CrTaMoO6 (C2/c) by r²SCAN+U -> elastic constant (C44) 69.1 GPa, elastic constant (C55) 119 GPa, elastic constant (C66) 101 GPa, elastic constant (C15) 19.0 GPa, elastic constant (C25) -10.1 GPa, elastic constant (C35) 6.7 GPa
InSiTe3 (P-31m) by r²SCAN+rVV10 -> elastic constant (C11) 82.0 GPa, elastic constant (C12) 26.2 GPa, elastic constant (C13) 9.6 GPa, elastic constant (C33) 28.8 GPa, elastic constant (C44) 8.3 GPa, elastic constant (C15) 1.7 GPa
AlKRb₂As₂ (Ibam) by r²SCAN+rVV10 -> elastic constant (C11) 27.1 GPa, elastic constant (C12) 11.8 GPa, elastic constant (C13) 7.6 GPa, elastic constant (C22) 36.8 GPa, elastic constant (C23) 14.5 GPa, elastic constant (C33) 50.5 GPa
ZnC4N2H4I2 (P21/m) by r²SCAN+rVV10 -> elastic constant (C46) -1.1 GPa
PdNi₃Ti₂HfAs₄ (Pm) by r2SCAN -> elastic constant (C46) 0.3 GPa
BeZnSe₂ (Pmc2₁) by r2SCAN -> elastic constant (C44) 34.4 GPa, elastic constant (C55) 33.5 GPa, elastic constant (C66) 38.3 GPa
ZnSm₂BaO₅ (Pnma) by r2SCAN -> elastic constant (C44) 53.6 GPa, elastic constant (C55) 77.5 GPa, elastic constant (C66) 30.7 GPa
Ni5PdB2 (Immm) by r2SCAN -> elastic constant (C11) 239 GPa, elastic constant (C12) 182 GPa, elastic constant (C13) 196 GPa, elastic constant (C22) 368 GPa, elastic constant (C23) 162 GPa, elastic constant (C33) 293 GPa
Al₂Ga₃Sc₃ (Cmcm) by r2SCAN -> elastic constant (C11) 149 GPa, elastic constant (C12) 76.5 GPa, elastic constant (C13) 51.6 GPa, elastic constant (C22) 146 GPa, elastic constant (C23) 42.8 GPa, elastic constant (C33) 165 GPa
Ni₄Ta₃ (I4/mmm) by r2SCAN -> elastic constant (C11) 306 GPa, elastic constant (C12) 211 GPa, elastic constant (C13) 168 GPa, elastic constant (C33) 372 GPa, elastic constant (C44) 99.9 GPa, elastic constant (C66) 133 GPa
FeZrScGe₂ (C2/m) by r2SCAN -> elastic constant (C44) 77.7 GPa, elastic constant (C55) 68.7 GPa, elastic constant (C66) 85.4 GPa, elastic constant (C15) -4.1 GPa, elastic constant (C25) 6.2 GPa, elastic constant (C35) 9.2 GPa
Cu₂SiS₃ (Cmc2₁) by r2SCAN -> elastic constant (C44) 32.4 GPa, elastic constant (C55) 34.5 GPa, elastic constant (C66) 37.6 GPa
MnV₅Si₂ (P4̄m2) by r2SCAN -> elastic constant (C11) 331 GPa, elastic constant (C12) 102 GPa, elastic constant (C13) 78.5 GPa, elastic constant (C33) 416 GPa, elastic constant (C44) 117 GPa, elastic constant (C66) 124 GPa
La2YSc (Pmmm) by r2SCAN -> elastic constant (C44) 35.1 GPa, elastic constant (C55) 27.4 GPa, elastic constant (C66) 31.8 GPa
PtPdS₂ (Pmna) by r2SCAN -> elastic constant (C11) 284 GPa, elastic constant (C12) 113 GPa, elastic constant (C13) 113 GPa, elastic constant (C22) 129 GPa, elastic constant (C23) 107 GPa, elastic constant (C33) 127 GPa
Cr₂ZnGeO₆ (R3) by r²SCAN+U -> elastic constant (C11) 378 GPa, elastic constant (C12) 168 GPa, elastic constant (C13) 138 GPa, elastic constant (C33) 329 GPa, elastic constant (C44) 98.7 GPa, elastic constant (C14) 6.7 GPa